{"compound": "W", "space_group": "Im3̄m, No. 229", "system": "randomly distributed substitutional Zn on W sites, c = 12.0/100 per lattice site", "method": "DFT-PBEsol", "closest Zn···Zn contact [Å]": 2.62, "closest Zn···W contact [Å]": 2.67, "closest W···W contact [Å]": 2.63}